{"compound": "tetragonal ordered AlSb0.5P0.5", "space_group": "#122", "method": "r²SCAN", "optical dielectric constant calculated with r2SCAN": 9.06}
{"compound": "sulvanite-type Cu3NbTe4", "method": "r²SCAN", "optical dielectric constant calculated with r2SCAN": 8.96}
{"compound": "tetragonal Ga2 Ge1 Se1", "space_group": "#122", "method": "r²SCAN", "optical dielectric constant calculated with r2SCAN": 12.14}
{"compound": "cubic dicalcium germanide", "method": "r²SCAN", "optical dielectric constant calculated with r2SCAN": 9.80}
{"compound": "orthorhombic Ga2 O5 Zr1", "space_group": "#62", "method": "r²SCAN", "optical dielectric constant calculated with r2SCAN": 4.30}
{"compound": "chalcopyrite copper gallium telluride", "method": "r²SCAN", "optical dielectric constant calculated with r2SCAN": 11.69, "measured": "electronic permittivity 8 (298 K, from refractive index squared)"}
{"compound": "tetragonal N2 Sr1 Zr1", "space_group": "#129", "method": "r²SCAN", "optical dielectric constant calculated with r2SCAN": 6.26}
{"compound": "monoclinic ordered Mg0.6Hg0.4Se", "space_group": "#5", "method": "r²SCAN", "optical dielectric constant calculated with r2SCAN": 5.94}